Simulation summary

Within DFT (r2SCAN), CaY2Pt in Cmcm, #63 is found to have a n(Y 4d) per atom summed over filled states of 2.1, a mean energy of the filled yttrium 4d states measured from the Fermi level of -1.64 eV, a n(Pt 5d) per atom summed over filled states of 9.1 and a mean energy of the filled platinum 5d states measured from the Fermi level of -3.61 eV.
RbAuI2Br2 in P21/c, #14 was studied in r2SCAN+rVV10, where its n(Br 4p) per atom summed over filled states equals 5.4 and its Br 4p-band center vs. VBM (occupied states) equals -1.98 eV.
YCuSnTe2Se in Cmcm was studied in r2SCAN+rVV10, where its n(Te 5s) per atom summed over filled states equals 1.8, its Te 5s-band center vs. VBM (occupied states) equals -11.10 eV, its n(Te 5p) per atom summed over filled states equals 4.5, its Te 5p-band center vs. VBM (occupied states) equals -2.50 eV, its n(Se 4p) per atom summed over filled states equals 4.7 and its Se 4p-band center vs. VBM (occupied states) equals -3.22 eV.
Fr2RbAsI6 in Fm-3m, #225 was studied in r2SCAN+rVV10, where its n(Rb 4p) per atom summed over filled states equals 6.0, its Rb 4p-band center vs. VBM (occupied states) equals -9.98 eV, its n(As 4s) per atom summed over filled states equals 2.0, its As 4s-band center vs. VBM (occupied states) equals -9.74 eV, its n(As 4p) per atom summed over filled states equals 2.6 and its n(I 5p) per atom summed over filled states equals 5.5.
Within r2SCAN+rVV10, C8H3F2NO in P212121 is found to have a n(C 2p) per atom summed over filled states of 2.5, a C 2p-band center vs. VBM (occupied states) of -5.09 eV, a n(H 1s) per atom summed over filled states of 0.7, a H 1s-band center vs. VBM (occupied states) of -6.03 eV, a n(O 2p) per atom summed over filled states of 4.6 and an O 2p-band center vs. VBM (occupied states) of -3.39 eV.
Within DFT (r2SCAN), Cu2Au3Zn2 in C2/m, #12 is found to have a n(Cu 3d) per atom summed over filled states of 9.8, a mean energy of the filled copper 3d states measured from the Fermi level of -2.90 eV, a n(Au 5d) per atom summed over filled states of 9.8, a mean energy of the filled gold 5d states measured from the Fermi level of -4.82 eV, a n(Zn 3d) per atom summed over filled states of 10 and a mean energy of the filled zinc 3d states measured from the Fermi level of -7.69 eV.
Ti3O in Cmmm, #65 was studied in DFT (r2SCAN), where its n(Ti 3d) per atom summed over filled states equals 2.9, its mean energy of the filled titanium 3d states measured from the Fermi level equals -1.58 eV, its n(O 2p) per atom summed over filled states equals 4.9 and its mean energy of the filled oxygen 2p states measured from the Fermi level equals -7.48 eV.
Pd2Au3Sn2 in C2/m was studied in DFT (r2SCAN), where its n(Pd 4d) per atom summed over filled states equals 9.4, its mean energy of the filled palladium 4d states measured from the Fermi level equals -2.88 eV, its n(Au 5d) per atom summed over filled states equals 9.7, its mean energy of the filled gold 5d states measured from the Fermi level equals -4.81 eV, its n(Sn 5s) per atom summed over filled states equals 1.5 and its mean energy of the filled tin 5s states measured from the Fermi level equals -7.60 eV.